Within DFT-LDA, the (100) face of monoclinic In<sub>3</sub>Ag<sub>8</sub> [#12] (4.5 Å thick layer) is found to have an E<sub>vac</sub> − E<sub>F</sub> of 4.26 eV. A slab model of the (001) surface of VNb<sub>2</sub>C<sub>2</sub> (thickness t ≈ 11 Å (ordered-cell indices), Cr substitution at the outermost V sites) was studied in HSE06 hybrid DFT (remark: doubtful), where its E<sub>vac</sub> − E<sub>F</sub> equals 3.71 eV. Within HSE06 hybrid DFT, the (11-20) face of rhombohedral Sn<sub>2</sub>Pd<sub>4</sub>ScMg [#166] (11.4 Å thick layer) is found to have an E<sub>vac</sub> − E<sub>F</sub> of 4.13 eV. The (110) surface of Fe8Zn [I4/mmm] (11.9 Å film) was studied in HISS, where its E<sub>vac</sub> − E<sub>F</sub> equals 4.24 eV. Within r2SCAN meta-GGA, the (110) face of tetragonal Fe<sub>5</sub>Ta<sub>4</sub>Sc [#123] (8.6 Å thick layer) (remark: doubtful) is found to have an E<sub>vac</sub> − E<sub>F</sub> of 4.54 eV. The (11-20) face of hexagonal GaAuZr [#187] (4.3 Å thick layer) was studied in HISS, where its E<sub>vac</sub> − E<sub>F</sub> equals 4.34 eV. Within DFT (PBEsol), the (010) face of monoclinic Ga<sub>2</sub>PSb [#12] (5.5 Å thick layer) is found to have an E<sub>vac</sub> − E<sub>F</sub> of 4.19 eV. Within DFT-LDA, the (001) face of tetragonal Cu<sub>4</sub>Y [#139] (6.7 Å thick layer) is found to have an E<sub>vac</sub> − E<sub>F</sub> of 3.53 eV. The (0001) surface of MgCoO3 [R-3] (4.5 Å film) was studied in DFT (PBEsol), where its E<sub>vac</sub> − E<sub>F</sub> equals 3.58 eV. A 2D slab of rhombohedral NiMnSTe [#160] (thickness 1 layer) was studied in r2SCAN+rVV10 (remark: doubtful), where its E<sub>vac</sub> − E<sub>F</sub> equals 4.88 eV. The (100) face of tetragonal Al<sub>5</sub>NiCo<sub>2</sub> [#107] (4.0 Å thick layer) was studied in r2SCAN meta-GGA, where its E<sub>vac</sub> − E<sub>F</sub> equals 4.54 eV. The (11-20) face of hexagonal AlGaBa [#187] (13.3 Å thick layer) was studied in r2SCAN+D3(BJ)-ATM, where its E<sub>vac</sub> − E<sub>F</sub> equals 3.17 eV. Within HISS, a slab model of the (110) surface of ZnCaBa (slab thickness of about 11 Å) is found to have an E<sub>vac</sub> − E<sub>F</sub> of 2.64 eV. The (11-20) face of rhombohedral ZrVCN [#166] (7.7 Å thick layer) was studied in DFT (PBEsol), where its E<sub>vac</sub> − E<sub>F</sub> equals 3.24 eV. The (110) surface of ZnSe [P42/mnm] (12.1 Å film) was studied in DFT-LDA (remark: doubtful: the cell's symmetry or starting geometry may have kept it from a lower structure), where its E<sub>vac</sub> − E<sub>F</sub> equals 4.59 eV. Experiment gives ZnSe (F-43m) a work function of 4.84 eV. The (010) surface of ScInGa2N4 [C2/m] (7.8 Å film) was studied in DFT (PBEsol), where its E<sub>vac</sub> − E<sub>F</sub> equals 4.51 eV. Within TM, the (010) face of monoclinic Ba<sub>6</sub>PN<sub>2</sub> [#12] (6.2 Å thick layer) is found to have an E<sub>vac</sub> − E<sub>F</sub> of 2.38 eV. The (10-11) face of hexagonal Fe<sub>2</sub>BaH<sub>6</sub> [#191] (6.2 Å thick layer) was studied in DFT (PBEsol), where its E<sub>vac</sub> − E<sub>F</sub> equals 3.29 eV. Within HSE06 hybrid DFT, an In-for-Bi substitution (InBi) in a sheet of BiPd<sub>5</sub>Se<sub>2</sub> (sublattice concentration 1/4) (remark: doubtful) is found to have an E<sub>vac</sub> − E<sub>F</sub> of 5.11 eV. The (100) face of orthorhombic CaBaGe [#62] (8.5 Å thick layer) was studied in SOGGA, where its E<sub>vac</sub> − E<sub>F</sub> equals 3.38 eV. Within r2SCAN+D3(BJ)-ATM+SOC, the (100) face of tetragonal SnZr<sub>2</sub>Mg [#139] (8.6 Å thick layer) is found to have an E<sub>vac</sub> − E<sub>F</sub> of 3.82 eV. Within HSE06 hybrid DFT, the (10-10) face of rhombohedral Ni<sub>3</sub>Co [#166] (5.6 Å thick layer) (remark: doubtful: the cells may be in different spin or electronic states, so their differences needn't come from the stated change) is found to have an E<sub>vac</sub> − E<sub>F</sub> of 4.12 eV. Within r2SCAN meta-GGA, the (110) face of orthorhombic Zn<sub>2</sub>Au<sub>2</sub>Mg<sub>3</sub> [#65] (11.9 Å thick layer) is found to have an E<sub>vac</sub> − E<sub>F</sub> of 4.35 eV. The (001) face of orthorhombic Sc<sub>3</sub>SiSe<sub>2</sub> [#71] (11.5 Å thick layer) was studied in HSE06 hybrid DFT, where its E<sub>vac</sub> − E<sub>F</sub> equals 2.90 eV.